Q: What does BEEF-vdW on rev-vdW-DF2 geometries give for an ordered monolayer of the carboxylic acid C12H25NO2 (R-COOH → RCOO* + ½ H2, R = 11-aminoundecyl) on clean nickel (111) surface (packing density 5.5 molecules/nm², 2 per supercell) (remark: not checked against measurements; uncertain by about 0.2 μB)?
A: The change in the ferromagnetic slab's spin moment on coating is 0.2 μB per molecule.

Task: estimate the BEEF-vdW on rev-vdW-DF2 geometries result for an ordered monolayer of the carboxylic acid C13H23F3O2 (R-COOH → RCOO* + ½ H2, R = 12,12,12-trifluorododecyl) on clean cobalt (0001) surface (packing density 3.17 molecules/nm², 1 per supercell) (remark: not checked against measurements; uncertain by about 0.2 μB).
Answer: change in the ferromagnetic slab's spin moment on coating 0.1 μB per molecule